InGaZnO₄ in the amorphous phase, O atom (bonded to 2 Ga and 1 Zn; 3.66 Å from the defect) at interstitial H (charge +1; as a hydroxyl; nearest metals Zn at 2.5 Å, Zn at 2.5 Å, In at 2.6 Å, Zn at 2.7 Å and Ga at 3.1 Å) by r2SCAN (remark: such values missed their lab check; a learned potential made the glass; includes a lasting rearrangement of the glass) → ¹⁷O NMR quadrupolar coupling parameter C_Q 5.17 MHz, asymmetry parameter of the nuclear quadrupole interaction 0.10